Formula & Symmetry & System & Method & Result \\
\hline
VNbO$_4$ & Pmmm & (001) biaxial strain, ε$_∥$ = +1.5%, ε$_⊥$ = 0 & DFT (PBE) & density of states within about 0.4 eV of the Fermi energy 0.534 states/eV per atom; spin polarization ratio near the Fermi energy 70.05 %; maximum spin magnetic moment on a single atom 1.607 Bohr magnetons; E$_{strained}$ − E$_{unstrained}$ 7.409 meV/atom; mean in-plane stress σ$_∥$ (positive = tensile) 7.262 GPa \\
Ca$_2$ScNbO$_6$ & P4/mmm & - & DFT (PBEsol) & formation energy per atom -3.1 eV per atom \\